Simulation summary

HSE12 run on CuRh3 [P-6m2] finished: calculated band gap = 0.00 eV
DFT-PBEsol run on Pt2Ir, (10-10) thin film, ≈12-Å-thick layer, film plane {211} in the underlying cubic frame finished: a = 2.761 Å, length of lattice vector b = 6.680 Å, avg. NN distance r_NN = 2.667 Å, out-of-plane distance between the outermost atoms = 10.92 Å
HSE06+D3 run on ordered In0.5Al0.5Cl3 [C2], ultrathin sheet, 4 ML finished: electron affinity = 3.57 eV
DFT (r2SCAN) run on CsClF2 [R-3m], neutral point defect Va_Cl, supercell of 32 atoms finished: average nearest-neighbor outward relaxation at the defect site = 0.428 Å, maximum change in position of a host atom = 0.428 Å